Formula	Space group	Case	Theory	Result
iridium tantalum oxide IrTaO4	I4_1md	-	r²SCAN	shear elastic modulus 87 GPa; Young's modulus of elasticity 236 GPa
magnesium zirconium oxide Mg2Zr5O12	P-1	-	r2SCAN+rVV10	computed Eg 4.50 eV
Sc-Ni compound Sc3Ni2	I4/mmm	-	r²SCAN	bulk modulus B0 89 GPa
silver mercury indium sulfide AgHg2InS4	Cm	-	HSE06	computed smallest direct gap 0.67 eV
cadmium zinc telluride Cd4ZnTe5	R3m	-	r2SCAN's bands fitted to HSE06's (with spin-orbit coupling)	E_CBM − E_VBM of the bands used (HSE06+SOC) 1.39 eV
hafnium monosulfide	Fm-3m	-	Meep, on r2SCAN	extinction ratio of the wire-grid polariser at a wavelength of 365 nm 13.0 dB; transmission of the wire grid at 365 nm 59 %
yttrium hafnium nitride YHf2N3	P-3m1	-	phonons alone in PBEsol, at 300 K	electron MFP at 300 K 8.3 nm
CaMg2(AsO4)2	R-3	-	r²SCAN	heat of formation -2.25 eV per atom
Hf2Zn	I4/mmm	(001) surface	r²SCAN	γ_surf 1.77 J/m^2
scandium iridium silicide ScIrSi	Pnma	-	r2SCAN+rVV10	magnetic moment 0.00 μB per atom
calcium zinc oxide CaZnO2	Pmc2_1	-	HSE06, of the electrons alone, at long wavelengths	birefringence magnitude 0.068; real part of the refractive index 1.817
strontium cobalt fluoride SrCoF5	P2_1/c	-	r²SCAN	volume 13.1 Å3/atom
gallium sulfide Ga3S4	Fd-3m	-	r²SCAN	shear elastic modulus 26 GPa; Young's modulus of elasticity 71 GPa
indium gallium nitride InGa2N3	Cmc2_1	-	derived from AMSET without the carriers' screening of phonons (r2SCAN's bands fitted to HSE06's, with spin-orbit coupling), and from the phonons' Boltzmann equation (r2SCAN)	figure of merit zT at 900 K and optimal electron doping, with κl scaled from its 300 K value 0.0226
Y-Pt-Ag compound YPt4Ag	F-43m	-	r2SCAN+rVV10, with independent particles	film extinction coefficient at 365 nm 2.71; 365 nm refractive index (RI) of the film 1.86
AgCu2AsTe4(110) slab	I-4	-	r²SCAN	γ_surf 0.28 J/m^2
bismuth indium tantalum oxide BiInTa2O8	P-1	(-111)-oriented surface	r²SCAN	γ_surf 1.04 J/m^2
Rh8Zn5B4	Cmmm	-	r²SCAN	r2SCAN square-wire resistivity ρ (w = 8 nm, T = 300 K, any SOC correction included) 19.0 μΩ·cm; Drude relaxation time at 300 K 22.32 fs; electrical resistivity due to phonon scattering at 77 K in the Ziman approximation, using r2SCAN with any correction for spin-orbit interaction 2.09 μΩ·cm; r2SCAN plasma frequency 3.95 eV; temperature coefficient of the phonon-limited resistivity at 300 K (r2SCAN, with any spin-orbit correction) 0.384 % per K; resistivity along the most resistive direction divided by that along the least resistive (r²SCAN, any spin-orbit correction included) 2.85
Pd-In-Al compound Pd5InAl2	I4/mmm	wavelength: 633, thickness: 10	GGA-PBEsol	b* 11; CIELAB chroma 10.7; total solar absorptance of a smooth, flat surface 35 %; daylight transmittance at a film thickness of 10 nm 34 %; hyperbolic bandwidth 0.00 eV; variation of reflectance R with polarisation at 633 nm 7 points
lithium tantalum oxide Li7TaO6	P1	-	r²SCAN	density 4.32 g/cm^3; energy above the convex hull of competing phases 15 meV/atom; cohesive energy of the solid 4.96 eV per atom
AlSe	R3m	(0001) surface	r²SCAN	γ_surf 0.03 J/m^2
V-W-Ni compound VWNi6	P4/mmm	-	r2SCAN, from the Fermi surface	average plasma frequency 4.16 eV
stannite silver zinc tin sulfide	-	-	HSE06	computed smallest direct gap 1.34 eV
sodium actinium sulfide NaAcS2	R-3m	-	HSE06	computed Eg 3.65 eV